First-principles data

crystal  space group  case  theory  result
Bi17Sc6InO36  P1  -  r2SCANh  magnetic moment 0.00 μB/atom
MgZnNiMnTi₄O₁₂  P1  (010) slab  r2SCAN+U  adsorption energy of H2O -1.14 eV